DFT results

According to LDA, Au5Cr (space group #65) (remark: doubtful: it includes the strain energy of another functional's geometry) has an enthalpy of formation of 0.14 eV atom⁻¹. At the PET-MAD-S 1.6 (machine-learned potential) level, Al5Ga2P4Sb3 (space group #160) shows an enthalpy of formation of -0.41 eV atom⁻¹. According to r²SCAN, W3Ta2C2N3 (space group #156) has an enthalpy of formation of -0.60 eV atom⁻¹. At the r²SCAN level, TiLa2FeO6 (space group #14) shows an enthalpy of formation of -3.22 eV atom⁻¹.